With GAM, we obtain for orthorhombic La₂Co₂NiPt (space group Imm2) (remark: doubtful: it includes the strain energy of another functional's geometry) an energy relative to the Pmma ordering with 0% unlike pairs of -28.05 meV per atom.